First-principles data

Calculations on gaseous PtMe2(PMe3) (name: dimethyl(trimethylphosphine)platinum) with ωB97M-V//ωB97X-D3(BJ) yield a r_rms (added-electron orbital, anion at its optimized geometry) of 2.4 angstrom.